r2SCAN+rVV10 run on orthorhombic TaWTe₄ (Pmn2₁) finished: E_form = -0.3 eV atom⁻¹
HSE06 run on monoclinic Cu₂MoO₅ (C2/m) finished: calculated E_g = 3.2 eV
G0W0@r2SCAN run on cubic Mg₂Pd₆B (Fm3̄m), start: r²SCAN finished: Fermi-level renormalisation factor Z from single-shot GW on r²SCAN = 0.71, G0W0 band narrowing at the Fermi level (r2SCAN starting point) = 12 %, occupied quasiparticle bandwidth from one-shot GW on r2SCAN = 6.39 eV
r²SCAN run on (001) orthorhombic LiIrPd₃Zn₃ surface (Cmme) finished: r2SCAN molecular adsorption energy of CH₄ = -0.11 eV